ScNiSn [P-62m], r2SCAN structure
functional: PBEsol
areal ballistic conductance for transport normal to the (0001) plane: 0.527 ×10¹⁵ S/m²
areal ballistic conductance for transport normal to the (10-10) plane: 0.102 ×10¹⁵ S/m²
areal ballistic conductance for transport normal to the (11-20) plane: 0.0992 ×10¹⁵ S/m²
areal ballistic conductance for transport normal to the (10-11) plane: 0.459 ×10¹⁵ S/m²

D022 VNi3 [I4/mmm], (110) top surface, current along [1-11], single crystal with fully diffuse surfaces
functional: r2SCAN + a Boltzmann size-effect model
remark: not checked against measurements; its bulk resistivity comes from a calculation that missed its lab check
electrical resistivity at T = 295 K for a square cross-section interconnect line with 5 nm width: 35.2 micro-ohm cm
electrical resistivity at T = 295 K for a square cross-section interconnect line with 10 nm width: 24.0 micro-ohm cm
electrical resistivity at T = 295 K for a square cross-section interconnect line with 20 nm width: 18.3 micro-ohm cm

cleavage of hydrogen from surface-bound AlH<sub>3</sub>, with AlH<sub>2</sub> and H both staying adsorbed, on RuAl(100) terminated by aluminum
functional: RPBE//rev-vdW-DF2
remark: this method puts whole depositions too far uphill
reaction energy with each species adsorbed separately: 0.28 eV

α-quartz SiO<sub>2</sub>(0001) slab at a geminal hydroxyl coverage of 9.7 OH/nm², etch step (*O)SiF3 + NH3(g) → *OH + SiF3(NH2)(g) (NH3 breaking the last Si-O back bond; once the site has reacted with 1 HF), supercell cross-section 1.44 nm²
functional: transition-state theory on HSE06-D3(BJ)//r2SCAN+rVV10 with a ωB97M-V cluster correction
remark: r2SCAN+rVV10 missed its lab check on barriers; a higher saddle may lie on the way; the products lie above the transition state
decadic logarithm of the barrier-crossing frequency per vacant site in s⁻¹ from the gas at 1 Torr and 250 °C: -4.7
decadic logarithm of the barrier-crossing frequency per vacant site in s⁻¹ from the gas at 1 Torr and 600 °C: -1.9
base-10 logarithm of the first-order rate constant in s⁻¹ for reaction of the adsorbed reactant at 25 °C: -11.2
base-10 logarithm of the first-order rate constant in s⁻¹ for reaction of the adsorbed reactant at 250 °C: -1.2
base-10 logarithm of the first-order rate constant in s⁻¹ for reaction of the adsorbed reactant at 600 °C: 4.1

pristine (-111) facet of m-HfO<sub>2</sub>, N atom (bonded to 2 H and C, and to Hf of the surface; donating an H bond to O) of intact adsorbed aniline, 0.76 nm⁻² coverage
functional: r2SCAN ΔSCF on r2SCAN+rVV10 geometries
remark: not checked against measurements
N 1s binding energy shift relative to N bonded to 2 H and C in gas-phase aniline: 0.14 eV
initial-state part of the N 1s shift (relative to N bonded to 2 H and C in gaseous aniline): 1.52 eV
final-state (screening) part of the N 1s shift (relative to N bonded to 2 H and C in gaseous aniline): -1.38 eV

Ru solute at the bcc Mo Σ13 (431)[-111] STGB, on Mo sites, solute coverage 3.95 atoms/nm²
functional: r2SCAN
minimum Ru–Mo separation: 2.46 Å
d<sub>min</sub>(Ru-Ru): 2.73 Å
q<sub>Bader</sub>(Ru solute): -0.85 e
GB expansion along the plane normal, referenced to the clean GB: -0.11 Å

bare Ru(0001) versus amorphous SiO2 with 4.1 OH per nm², initial uptake of tricarbonyl(trimethylenemethane)ruthenium after the inhibitor pentanenitrile (100 Pa; a layer with a one-molecule gap in each cell wherever it stays), precursor at 10 Pa
functional: transition-state theory on r2SCAN+rVV10 (no better than guessing on published processes)
remark: this method missed its lab check on sticking probabilities; first steps on ideal surfaces, not a film's selectivity; one patch of a glass that a learned potential made; the reference surface relaxed to a lower form; the slab has a lower form; this approach missed its lab check on selectivity; uptake on Ru(0001) may be too high
log10(R_Ru(0001)/R_SiO<sub>2</sub>) for uptake at 150 °C: 7.6

the reaction SiFI* → SiI* + F* on Si-terminated TaSi2(10-12)
functional: optB88-vdW//rev-vdW-DF2
remark: the same calculation in rev-vdW-DF2 missed its lab check; the surface itself rearranges
intrinsic activation energy of the surface step, from the adsorbed reactant: 0.27 eV

loss of one Br atom from adsorbed SiBr<sub>2</sub> to the surface, forming SiBr* and Br*, on Si-terminated WSi<sub>2</sub>(112) in the tetragonal phase
functional: r2SCAN+rVV10//rev-vdW-DF2
remark: the same calculation in rev-vdW-DF2 missed its lab check
intrinsic activation energy of the surface step, from the adsorbed reactant: 0.22 eV
energy of the activated complex relative to the reactant in the gas phase: -2.46 eV

amorphous Si<sub>3</sub>N<sub>4</sub> with NH<sub>2</sub> and NH surface densities of 4.3 and 4.3 nm⁻², etch step (*N)2SiF2 + H2O(g) → (*N)SiF2(OH) + *NH (H2O breaking the Si-N back bond; once the site has reacted with 1 HF), Si site with initial bond lengths Si-F 1.59, 1.61 Å and Si-N 1.73, 1.75 Å, breaking the 1.73 Å bond, 1.16 nm² cell
functional: rev-vdW-DF2//r2SCAN+rVV10
remark: not checked against measurements; its edge-sharing tetrahedra may be unusually reactive; one patch of a glass that a learned potential made; one site of one small amorphous model; the surface is metastable, as it has a lower form
relative energy of the product (separated reactants = 0): 0.72 eV

gas-phase reaction Hf(CH3)2Cp2 + SiF(OH)(OSiH3)2 → Hf(OSiF(OSiH3)2)(CH3)Cp2 + CH4, second reactant: a molecular model of a silanol beside a fluoride; surface modeled: silica
functional: transition-state theory with Eckart tunneling on r2SCAN-D4//ωB97X-D3(BJ)
remark: not checked against measurements; overstated, as the saddle lies below the reactants
log10 k at 100 °C (high-pressure limit, k in cm³ molecule⁻¹ s⁻¹): -18.8
log10 k at 200 °C (high-pressure limit, k in cm³ molecule⁻¹ s⁻¹): -18.7
log10 k at 300 °C (high-pressure limit, k in cm³ molecule⁻¹ s⁻¹): -18.6
log10 k at 400 °C (high-pressure limit, k in cm³ molecule⁻¹ s⁻¹): -18.6

amorphous InGaZnO<sub>4</sub>, Zn atom (neighbours O at 1.94, 1.95, 1.95 and 2.22 Å; nearest metal In at 2.92 Å; 4.21 Å from the defect) at an O vacancy (charge +1; the missing O was bonded to 2 Ga and 2 Zn; nearest metals Ga at 1.6 Å, Zn at 1.9 Å, Zn at 2.4 Å, Ga at 2.4 Å and Zn at 3.5 Å)
functional: r2SCAN
remark: a learned potential made the glass; this form is never the stable one in HSE06
spin-up minus spin-down s-electron count in the atomic PAW sphere: 0.003 electrons
l = 1 projected spin population in the atom's PAW augmentation sphere: 0.003 electrons
atomic d spin population ρ<sub>d</sub> within the PAW radius: 0.001 electrons

pristine TiN(100), reaction Mo(NtBu)2(NMe2)2 → Mo(NtBu)2(NMe2)* + NMe2* (Mo(NtBu)2(NMe2)2 = bis(tert-butylimido)bis(dimethylamido)molybdenum) at a full inhibitor layer of pyridine (bound by pyridine → C5H4N* + ½ H2; 4.5 per nm²), 1.78 nm² periodic slab, gas held at 10 Pa
functional: transition-state theory on rev-vdW-DF2//r2SCAN+rVV10
remark: not checked against measurements; a structure isn't fully relaxed; from a constrained structure, not a true saddle; the final products' energy is unknown; with estimated vibrations
log₁₀ of the net reaction rate per surface site (s⁻¹) at 150 °C, side reactions ignored: -50.8
log₁₀ of the net reaction rate per surface site (s⁻¹) at 250 °C, side reactions ignored: -42.5
log₁₀ of the net reaction rate per surface site (s⁻¹) at 350 °C, side reactions ignored: -36.8

RhAl (rhodium aluminide) [Pm-3m], Cu randomly substituted for Al, Al-site fraction 24%, overall site fraction 11.8/100, no phonons, direction-averaged
functional: r2SCAN + Kubo-Greenwood on PBEsol geometries
remark: not checked against measurements
ρ<sub>0</sub>: 36.8 micro-ohm cm
specific residual resistivity of the defects ρ<sub>0</sub>/c: 3.1 μΩ cm per % of sites

free pair of neutral nitrogen and antimony atoms, lowest-lying electronic state obtained
functional: scalar-relativistic r2SCAN
highest occupied orbital eigenvalue ε<sub>H</sub> at 1 Å: -3.02 eV
highest occupied orbital eigenvalue ε<sub>H</sub> at 1.1 Å: -3.75 eV
highest occupied orbital eigenvalue ε<sub>H</sub> at 1.2 Å: -4.70 eV
highest occupied orbital eigenvalue ε<sub>H</sub> at 1.3 Å: -5.44 eV
highest occupied orbital eigenvalue ε<sub>H</sub> at 1.4 Å: -5.96 eV
highest occupied orbital eigenvalue ε<sub>H</sub> at 1.5 Å: -6.34 eV

Ge (germanium), N at a substitutional site adjacent to P at a substitutional site (N<sub>Ge</sub>–P<sub>Ge</sub>), at the measured lattice, charge 0, atom: N with 3 Ge at 1.94 Å, part of the defect
functional: r2SCAN
ground-state Bader charge of N: -1.38 e